* LuMnO3 (Pnma): r2SCAN+U with independent particles and r2SCAN+U's gap, where absorption reaches 1 per μm (remark: 0.79 eV above the gap) E(α = 1 μm⁻¹) 1.33 eV
* CsScP2S6 (P312): an independent-particle absorption spectrum (r2SCAN+rVV10, shifted to HSE06's gap) (remark: by direct transitions alone, 0.07 eV above the indirect gap) E(α = 1 μm⁻¹) 3.67 eV
* CdI2-type S2Si, gap: HSE06, wavelength: 589, thickness: 500: r2SCAN with independent particles and HSE06's gap, where absorption reaches 1 per μm (remark: by direct transitions alone, 0.96 eV above the indirect gap) E(α = 1 μm⁻¹) 3.19 eV
* AgScP2S6 (P-31c): an independent-particle absorption spectrum (r2SCAN+rVV10, shifted to HSE06's gap) (remark: by direct transitions alone, 0.04 eV above the indirect gap) E(α = 1 μm⁻¹) 3.00 eV
* CaTi2O4 (Cmcm): r2SCAN+U with independent particles and r2SCAN+U's gap, where absorption reaches 1 per μm E(α = 1 μm⁻¹) 1.52 eV
* CuO (Pbcm): r2SCAN+U with independent particles and r2SCAN+U's gap, where absorption reaches 1 per μm (remark: by direct transitions alone, 0.23 eV above the indirect gap) E(α = 1 μm⁻¹) 1.81 eV
* MoO4W (Cmmm): r2SCAN+U with independent particles and r2SCAN+U's gap, where absorption reaches 1 per μm (remark: by direct transitions alone, 1.05 eV above the indirect gap) E(α = 1 μm⁻¹) 1.48 eV
* Ca2Hf5O12 (P-1): r2SCAN with independent particles and HSE06's gap, where absorption reaches 1 per μm (remark: by direct transitions alone, 0.30 eV above the indirect gap) E(α = 1 μm⁻¹) 6.29 eV
* Ga3NaSe5 (P21/c): an independent-particle absorption spectrum (r2SCAN+rVV10, shifted to HSE06's gap) (remark: 0.56 eV above the gap) E(α = 1 μm⁻¹) 3.22 eV
* NaO6ScTi2 (R-3), gap: HSE06, wavelength: 589, thickness: 500: r2SCAN with independent particles and HSE06's gap, where absorption reaches 1 per μm E(α = 1 μm⁻¹) 5.39 eV
* Ca10Li2S18Si4Sr5 (R-3m): r2SCAN+rVV10 with independent particles and HSE06's gap, where absorption reaches 1 per μm E(α = 1 μm⁻¹) 1.48 eV
* K4Pr2Se2S5 (P2), gap: HSE06, wavelength: 589, thickness: 500: r2SCAN with independent particles and HSE06's gap, where absorption reaches 1 per μm (remark: by direct transitions alone, 0.24 eV above the indirect gap) E(α = 1 μm⁻¹) 2.00 eV
* O4Sn3Zn (Fm-3m): r2SCAN with independent particles and HSE06's gap, where absorption reaches 1 per μm (remark: by direct transitions alone, 0.74 eV above the indirect gap) E(α = 1 μm⁻¹) 1.89 eV
* La2S5Sn (Pbam): r2SCAN+rVV10 with independent particles and HSE06's gap, where absorption reaches 1 per μm (remark: by direct transitions alone, 0.18 eV above the indirect gap) E(α = 1 μm⁻¹) 0.76 eV
* B3CuI2LiN3 (P2): r2SCAN+rVV10 with independent particles and HSE06's gap, where absorption reaches 1 per μm E(α = 1 μm⁻¹) 4.28 eV
* O4TiV2 (Fd-3m), gap: HSE06, wavelength: 589, thickness: 30: r2SCAN+U with independent particles and HSE06's gap, where absorption reaches 1 per μm (remark: by direct transitions alone, 0.11 eV above the indirect gap) E(α = 1 μm⁻¹) 2.18 eV